According to DFT (LDA), yellow indium(III) iodide ((001) in-plane biaxial strain of +3%, no out-of-plane cell relaxation) has a strain energy Es of 6.263 meV/atom and a mean in-plane stress (negative in compression) of 0.770 GPa. At the MS2 level, SrPd2Ge2 in I4/mmm, tetragonal shows a V/N of 20 Å^3/atom. According to DFT-PBE, Sc3TaO7 in C222_1, orthorhombic has a reciprocal of the direction-averaged inverse hole effective mass of 1.979 m0. At the SevenNet-0 (machine-learned potential) level, Nb2Se3Te in P-6m2, hexagonal (ordered P3m1 structure with 15% unlike-atom pairs) (remark: doubtful: it includes the strain energy of another functional's geometry) shows an E_rel (reference: P3m1 ordering, 20% unlike pairs) of 6.587 meV/atom. According to PW91, CdIn2GeO6 in P-6m2, hexagonal has a calculated E_gap of 0.0 eV. At the GLLB-SC level, Ge4SSe3 in Pm, monoclinic shows an electron effective mass of 0.26 m0. According to DFT-r2SCAN, Mg3ZnO4 in Pm-3m, cubic has a V/N of 9 Å^3/atom. According to PBE+D3, PbSnO2 in P4mm, tetragonal (-2% strain applied along the [001] axis) has a reciprocal of the direction-averaged inverse hole effective mass of 2.055 m0, a strain energy Es of 0.587 meV/atom and a longitudinal stress in uniaxial tension (+) or compression (−) of -0.513 GPa. At the DFT-PBEsol level, GdTiO3 in Pm-3m, cubic shows a calculated E_gap of 0.0 eV. According to DFT-PBE, ZrTi2N3 in Immm, orthorhombic has a DOS within ~0.2 eV of EF of 0.430 states/eV per atom. According to DFT-PBE, SnSi7C8 in Cm, monoclinic has a calculated direct band gap of 1.664 eV. According to DFT-PBE, high quartz (silica) (+3% equibiaxial strain in (0001)) (remark: doubtful) has a reciprocal of the direction-averaged inverse hole effective mass of 2.594 m0. According to GFN1-xTB (tight binding), 4H-silicon carbide in P6_3mc, hexagonal (P = 5 GPa) has a lowest zone-centre optic mode frequency (negative when imaginary) of 168.3 cm⁻¹. At the DFT-r2SCAN level, LiCd3 in Fm-3m (at 3 GPa) shows a DOS within ~0.2 eV of EF of 0.229 states/eV per atom and a Fermi velocity averaged over the Fermi surface of 13.95 10⁵ m/s. According to RPBE, MgMn2Te3 in P-3m1 (on the lattice of CdMn2Te3) has a calculated E_gap of 0.3 eV. At the CHGNet 0.3.0 (machine-learned potential) level, In4AsN3 in P-43m, cubic (+1.5% strain along the [001] axis, no transverse cell relaxation) shows a strain energy Es of 0.925 meV/atom and a longitudinal stress in uniaxial tension (+) or compression (−) of 1.007 GPa.